Simulation summary

Ag2CuGa2 (I4mm, No. 107) by GGA-PBEsol (remark: doubtful: it relaxed to a cell whose proportions differ from the given one's by over 8%) → volume per atom 15.4 Å³ per atom
Cs4STe (R-3m) by MACE-MPA-0 (machine-learned potential) → volume per atom 52.4 Å³ per atom
IrAl3 (Pnma, No. 62) by PET-OMAD-S (machine-learned potential) → formation energy -0.64 eV/atom
IrAsTe (P213, No. 198), point defect Se_As, 1 in 8 by rSCAN (remark: doubtful: it includes the strain energy of another functional's geometry) → energy of substitution 0.89 eV
MgY3Ag4 (P4/mmm, No. 123), point defect V_Ag⁰, 32-atom cell by BEEF-vdW → DOS near E_F (about ±0.4 eV) 0.830 states/eV per atom
Mo4S2Te3Se3 (Pm, No. 6) by HSE06 (remark: doubtful: it includes the strain energy of another functional's geometry) → formation energy -0.61 eV/atom
La2YScO6 (P21/c, No. 14) by GGA-PBEsol → calculated band gap 4.15 eV
PtPdTe2Se2 (P21/c, No. 14), point defect Cl_Se, 1 in 8 by r2SCAN+rVV10+SOC (remark: doubtful: it includes the strain energy of another functional's geometry) → energy of substitution -0.44 eV
Cu2InAlO4 (Pmma, No. 51), point defect V_Al⁰, 32-atom cell, from the pure elements by mBEEF (remark: doubtful: it includes the strain energy of another functional's geometry) → formation enthalpy 9.67 eV
Hf2ZrVSe8 (P2/m, No. 10), point defect v_Hf⁰ (site 2 of 2), 24-atom cell by r²SCAN (remark: doubtful: the run may have ended in a false, metastable or unconverged electronic or spin state) → net spin magnetic moment per cell 2.255 μ_B
Fe4Pt4Ni (I4/mmm, No. 139), (100) slab, 8.1 Å film by GGA-PBEsol → DOS near E_F (about ±0.2 eV) 1.044 states/eV per atom, spin polarization P close to the Fermi level -58.47 %, highest spin magnetic moment among all atomic sites 2.982 μ_B
CsVAsPS7 (P1) by TM (remark: doubtful: it includes the strain energy of another functional's geometry) → energy relative to the composition-weighted average of CsVP2S7 and CsVAs2S7 in their C2 forms -1.993 meV/atom